crystal  system  functional  remark  result
reaction cymene* + O* → cyclo[C(CH(CH3)2)CHCHC(CH2)CHCH]* + OH* on Ru(0001)  cymene: p-cymene  rev-vdW-DF2  this method missed its lab check  barrier height from the separately adsorbed reactants 1.27 eV
hexagonal GaN  rhodium interstitial defect (Rh_i), total magnetic moment 1 μB for q = 0 and 0 μB for q = -1, metastable configuration at q = 0  DD-r2SCAN  from an extrapolated curve; such barriers missed their lab check, and real ones can be far lower  classical hole capture barrier at charge -1 from the configuration coordinate diagram 2.19 eV
the reaction CH3CH(CH3)NCHCNCH(CH3)CH3* → CH3CH(CH3)NCHCNC(CH3)CH3* + H* on Si-terminated NiSi2(111)  -  RPBE//rev-vdW-DF2  not checked against measurements  reaction energy relative to isolated adsorbed species, without coadsorbate interactions 0.43 eV
amorphous Si4O5N2  reaction Si-N + H2O → Si-OH + H-N of one molecule with one Si-N bond, at one 1.75 Å bond picked for a low transition state, with the attacked Si bonded to 2 O and 2 N, and the leaving N to 3 Si at angles of 115° and 129° to the bond, before the molecule comes  r2SCAN+rVV10  a learned potential made the glass  atoms-in-molecules (AIM) charge on the Si undergoing attack 3.17 e; partial charge (Bader) on the leaving N -2.30 e